Calculated properties

Calculations on In7GaTe4Se4 (Pm) (+1% strain applied along the [100] axis) with DFT (LDA) (remark: doubtful: the gap is so narrow that the bands may be crossed or inverted) yield a calculated band gap of 0.1 eV.

With DFT (PBE), we obtain for AlBN2 (P3m1) a lowest optical phonon at the zone centre (negative if imaginary) of 304.7 cm⁻¹.

With DFT (r2SCAN), we obtain for PbSrZr2O6 (P4/mmm) (remark: doubtful) a hole mass (harmonic mean over directions) of 1.511 m_e.

Calculations on GaAl2P3 (I-4m2) (+2% biaxial strain in the (100) plane) with LDA (VWN) (remark: doubtful) yield a mean electron effective mass of 0.34 m_e.

Calculations on Pd3In5Al (P3m1) with WC yield a calculated band gap of 0.0 eV.

Calculations on Co2Al (P-3m1) with DFT (PBEsol) yield a volume of 11 Å³/atom.

With DFT (r2SCAN), we obtain for LiFeTiO4 (C2) a net magnetic moment of 0.0 μB/atom. Experimentally, LiFeTiO4 (spinel, Fd-3m) has a saturation moment per atom of 0.02 μB (quenched from 1000 °C).

With PET-MAD-S 1.6 (machine-learned potential), we obtain for tin (Pm-3m) a highest zone-centre vibration of the computed cell of 96.36 cm⁻¹.

Calculations on ordered Sn0.25Si0.75 (P-4m2) (+1.5% strain applied along the [110] axis) with HSE06@PBE yield a calculated band gap of 0.7 eV.

With DFT (PBEsol), we obtain for C15 MgCu2 (20 GPa) a density of states within about 0.2 eV of the Fermi level of 0.404 states/eV per atom and a melting point of 1527 K. In experiments on MgCu2 (Fd-3m) at ambient pressure, the melting point is 819 °C (thermal analysis).

Calculations on ordered Ge0.9375Si0.0625 (Pm) with Tersoff (force field) yield a volume of 22 Å³/atom.

With LDA+U, we obtain for Mg2TiSnO6 (R3) a hole mass (harmonic mean over directions) of 1.792 m_e.